First-principles data

Compound; Space group; Theory; Result
bismuth magnesium titanate; P4mm, no. 99; r²SCAN; "Bi 6s electron count per atom (filled states) 1.8; normalized first moment of the occupied Bi 6s projected density of states about the VBM -9.04 eV; Bi 6p electron count per atom (filled states) 1.3; normalized first moment of the occupied Bi 6p projected density of states about the VBM -4.14 eV; Ti 3d electron count per atom (filled states) 2.0; normalized first moment of the occupied Ti 3d projected density of states about the VBM -4.02 eV"
C8H12N2O6; P21/c; r2SCAN+rVV10; "mean C Bader volume 7.5 Å^3; mean H Bader volume 4.0 Å^3; mean O Bader volume 16.7 Å^3; mean N Bader volume 14.1 Å^3"
Bi₄As₃Te; Pm, no. 6; r2SCAN+rVV10; "Bi 6s electron count per atom (filled states) 1.9; centre of gravity of the occupied Bi 6s states with respect to the Fermi energy -11.34 eV; Bi 6p electron count per atom (filled states) 2.7; centre of gravity of the occupied Bi 6p states with respect to the Fermi energy -3.83 eV; As 4s electron count per atom (filled states) 1.8; centre of gravity of the occupied As 4s states with respect to the Fermi energy -10.98 eV"
In₂YF₄; I4/mmm, no. 139; r²SCAN; "yttrium 4d density of states at the Fermi energy per eV per yttrium atom 0.002; indium 5s density of states at the Fermi energy per eV per indium atom 0.074; indium 5p density of states at the Fermi energy per eV per indium atom 0.30; fluorine 2p density of states at the Fermi energy per eV per fluorine atom 0.005"
NbMgCaO₄F; C2/c, no. 15; r2SCAN shifted to the HSE06 gap; "principal refractive index at 589 nm (11° from a) 1.82; refractive index at 589 nm at 37° to the c axis 1.83; n_b(589 nm) 1.85"
Heusler AlFeNi₂; -; r²SCAN; "mean Ni Bader volume 14.7 Å^3; mean Fe Bader volume 10.9 Å^3; mean Al Bader volume 6.0 Å^3"
Sr₄Sb₂O; P2₁/m, no. 11; r2SCAN+rVV10 shifted to the HSE06 gap; "refractive index at 589 nm approximately along c* 3.27; n_b(589 nm) 3.36; principal refractive index at 589 nm (8° from a) 3.49"
InAuMgCa; Amm2, no. 38; r²SCAN; formation energy from the elements -0.6 eV atom⁻¹